First-principles data

spinel zinc thiochromite (-2.4% biaxial strain parallel to (001)) was studied in optB88-vdW, where its largest spin moment on one atom equals 2.850 μB. cubic diamond (carbon) was studied in PET-OMat-S (machine-learned potential) (remark: without LO-TO splitting), where its highest zone-center phonon equals 1244 cm⁻¹. As measured, it has a highest zone-centre phonon of 1332 cm⁻¹ (diamond, single crystal, T2g, Raman). Al$_8$CaMn$_4$ [I4/mmm, no. 139] was studied in GGA-PBE, where its lattice constant a equals 8.872 Å and its lattice constant c equals 5.052 Å. Within PET-OMAD-S (machine-learned potential), Ti2CN [R-3m] (+3% biaxial strain in the (0001) plane) is found to have an energy relative to the unstrained cell of 26.22 meV/atom and a mean in-plane stress, positive in tension of 13.99 GPa.